Formula & Space group & System & Method & Remark & Result \\
\hline
BiSiTe3 & R-3, rhombohedral & - & HSE06 + SOC & - & intrinsic Seebeck coefficient at 300 K -326 uV/K; intrinsic Seebeck coefficient at 600 K -176 uV/K; intrinsic Seebeck coefficient at 900 K -92 uV/K \\
hexagonal GeSb4Te7 & P-3m1, trigonal & - & r2SCAN+rVV10 & - & mean force-constant self-term for Ge 39 N/m; mean force-constant self-term for Sb 68 N/m; mean force-constant self-term for Te 67 N/m \\
CaZnGa3 & I-4m2, tetragonal & - & r²SCAN & - & electrical resistivity along the a axis at 300 K 10 uOhm cm; c-axis resistivity at 300 K 30 uOhm cm \\
ZnBeSe2 & P-4m2 & - & r²SCAN & - & formation enthalpy -0.9 eV/atom \\
Ge(SeO3)2 & Pa-3, cubic & - & r²SCAN & - & formation enthalpy -1.1 eV/atom \\
BaLaFeTiO6 & F-43m, cubic & - & r2SCAN+U and HSE06 & has imaginary modes & ε_inf 5.30; optical refractive index 2.30; birefringence 0.000; reflectance in the transparent region below the gap 0.155; high-frequency polarizability α∞ 17.5 Å³ per formula unit; wavenumber of the highest-lying longitudinal polar phonon 713 cm⁻¹ \\
B27 TiSi & - & n-type carriers & HSE06 + SOC & - & thermoelectric power at 600 K and a carrier density of 1e+18 cm⁻³ -18 uV/K; thermoelectric power at 600 K and a carrier density of 1e+19 cm⁻³ -18 uV/K; thermoelectric power at 600 K and a carrier density of 1e+20 cm⁻³ -20 uV/K; thermoelectric power at 600 K and a carrier density of 1e+21 cm⁻³ -34 uV/K \\
CdGeAsP & I212121 & - & r²SCAN & - & wavenumber of the highest-lying longitudinal polar phonon 367 cm⁻¹ \\